1. HfZrRuRh [F-43m]: DFT (r2SCAN) occupation n_4d per Rh atom 8.3, occupied Rh 4d band centre relative to E$_{F}$ -3.50 eV
2. SrCa8Bi6 [R-3]: r2SCAN+rVV10 occupation n_6s per Bi atom 1.8, Bi 6s-band center vs. VBM (occupied states) -10.02 eV, occupation n_6p per Bi atom 5.0, Bi 6p-band center vs. VBM (occupied states) -1.44 eV
3. RbPbClF2 [Cmcm]: DFT (r2SCAN) occupation n_4p per Rb atom 6.0, Rb 4p-band center vs. VBM (occupied states) -8.11 eV, occupation n_6s per Pb atom 1.8, Pb 6s-band center vs. VBM (occupied states) -4.97 eV, occupation n_6p per Pb atom 0.8, Pb 6p-band center vs. VBM (occupied states) -2.65 eV
4. Y$_{5}$HfN$_{6}$ [C2/m]: DFT (r2SCAN) occupation n_4d per Y atom 1.5, occupied Y 4d band centre relative to E$_{F}$ -3.68 eV, occupation n_5d per Hf atom 2.0, occupied Hf 5d band centre relative to E$_{F}$ -4.05 eV, occupation n_2p per N atom 4.2, occupied N 2p band centre relative to E$_{F}$ -3.66 eV
5. C$_{3}$H$_{18}$N$_{3}$Na$_{3}$O$_{9}$S$_{3}$ [R-3]: r2SCAN+rVV10 occupation n_1s per H atom 0.4, H 1s-band center vs. VBM (occupied states) -7.18 eV, occupation n_3p per S atom 4.4, S 3p-band center vs. VBM (occupied states) -1.22 eV
6. V2NiPd6 [Fmmm]: DFT (r2SCAN) occupation n_3d per V atom 3.7, occupied V 3d band centre relative to E$_{F}$ -2.31 eV, occupation n_3d per Ni atom 8.8, occupied Ni 3d band centre relative to E$_{F}$ -1.74 eV, occupation n_4d per Pd atom 9.3, occupied Pd 4d band centre relative to E$_{F}$ -3.30 eV
7. Au$_{2}$InSb [Pm]: DFT (r2SCAN) occupation n_5s per Sb atom 1.8, occupied Sb 5s band centre relative to E$_{F}$ -9.20 eV, occupation n_5p per Sb atom 3.3, occupied Sb 5p band centre relative to E$_{F}$ -3.63 eV
8. Ba2Cu3CmO6 [P4/mmm]: r2SCAN+U occupation n_5p per Ba atom 5.9, Ba 5p-band center vs. VBM (occupied states) -11.64 eV, occupation n_3d per Cu atom 9.4, Cu 3d-band center vs. VBM (occupied states) -3.69 eV, per-atom curium 6d orbital population (occupied states) 1.2, mean energy of filled Cm 6d states referenced to the top of the valence band -3.85 eV
9. SrMg$_{2}$V$_{2}$O$_{8}$ [I4$_{1}$cd]: DFT (r2SCAN) occupation n_3d per V atom 2.9, V 3d-band center vs. VBM (occupied states) -2.91 eV, occupation n_2p per O atom 5.0, O 2p-band center vs. VBM (occupied states) -1.86 eV
10. LaAc(BO3)2 [C2/c]: DFT (r2SCAN) occupation n_5f per Ac atom 0.4, Ac 5f-band center vs. VBM (occupied states) -2.27 eV, occupation n_2p per B atom 1.0, B 2p-band center vs. VBM (occupied states) -4.08 eV, occupation n_2p per O atom 4.8, O 2p-band center vs. VBM (occupied states) -2.41 eV
11. VWCr2 [F-43m]: DFT (r2SCAN) occupation n_3d per V atom 3.9, occupied V 3d band centre relative to E$_{F}$ -1.62 eV, occupation n_5d per W atom 5.1, occupied W 5d band centre relative to E$_{F}$ -2.32 eV, occupation n_3d per Cr atom 5.1, occupied Cr 3d band centre relative to E$_{F}$ -1.94 eV
12. La$_{6}$Si$_{2}$Sb [Immm]: DFT (r2SCAN) occupation n_5d per La atom 2.2, occupied La 5d band centre relative to E$_{F}$ -1.46 eV, occupation n_4f per La atom 0.1, occupied La 4f band centre relative to E$_{F}$ -1.26 eV, occupation n_3p per Si atom 2.8, occupied Si 3p band centre relative to E$_{F}$ -2.19 eV